DFT results

Compound, Space group, Case, Functional, Remark, Result
HfZrO4 (HZO), Pc, "La-for-Zr substitution (LaZr), overall spin moment 1 μB when the defect charge is 0, 0 μB when it is -1", HSE06, "the same atoms are lower as another defect; from an extrapolated curve; such barriers missed their lab check, and real ones can be far lower", Marcus activation energy for electron capture by the defect in charge state 0 2.37 eV
antiferrodistortive strontium titanate, -, "Tc-for-Ti substitution (TcTi), overall spin moment 1 μB when the defect charge is +2, 2 μB when it is +1", DD-r²SCAN, "depends on the cell's size; may include a distortion of the host itself; such barriers missed their lab check, and real ones can be far lower", "Marcus activation energy for electron capture by the defect in charge state +2 0.45 eV; nonradiative hole capture barrier in the Marcus approximation, charge state +1 before capture 0.11 eV"
zinc-blende AlAs, F-43m, "vacancy of Al, net spin 1 μB at charge -2 and 0 μB at charge -3", r2SCAN, "the carrier changes its orbital on the way; from an extrapolated curve; such barriers missed their lab check, and real ones can be far lower", "Marcus activation energy for electron capture by the defect in charge state -2 0.11 eV; nonradiative hole capture barrier in the Marcus approximation, charge state -3 before capture 0.75 eV"
diamond cubic Si, Fd-3m, "As on Si's site next to interstitial Si, net spin 1 μB at charge +2 and 0 μB at charge +1, in a metastable form at charge +1", HISS, "one charge is never the lowest (negative U); it has rearranged away from the named sites; the pair isn't bound at some charges; such barriers missed their lab check, and real ones can be far lower", "Marcus activation energy for electron capture by the defect in charge state +2 0.29 eV; nonradiative hole capture barrier in the Marcus approximation, charge state +1 before capture 0.08 eV"
rutile TiO2, P42/mnm, "vacancy of Ti, net spin 1 μB at charge -3 and 0 μB at charge -4", r2SCAN, "one charge is never the lowest (negative U); one charge would lose its carrier to a band; depends on the cell's size; from an extrapolated curve; such barriers missed their lab check, and real ones can be far lower", Marcus activation energy for electron capture by the defect in charge state -3 0.56 eV
sinoite (disilicon dinitride oxide), -, "P-for-Si substitution (PSi), overall spin moment 0 μB when the defect charge is -1, 1 μB when it is -2", HSE06, "it has rearranged away from the named sites; one charge is never the lowest (negative U); other motions may carry the capture; from an extrapolated curve; such barriers missed their lab check, and real ones can be far lower", "nonradiative hole capture barrier in the Marcus approximation, charge state -2 before capture 1.92 eV"
diamond (carbon), -, "Be at a substitutional site paired with a vacancy (BeC–VC), overall spin moment 2 μB when the defect charge is -2, 1 μB when it is -3", HSE06, "an unsure charge correction; such barriers missed their lab check, and real ones can be far lower", Marcus activation energy for electron capture by the defect in charge state -2 0.10 eV
corundum (alumina), -, "As-for-Al substitution (AsAl), overall spin moment 0 μB when the defect charge is +2, 1 μB when it is +1", HSE06, "one charge is never the lowest (negative U); such barriers missed their lab check, and real ones can be far lower", "Marcus activation energy for electron capture by the defect in charge state +2 0.54 eV; classical activation energy for hole capture at charge +1, from the CC diagram 0.76 eV; nonradiative hole capture barrier in the Marcus approximation, charge state +1 before capture 0.49 eV"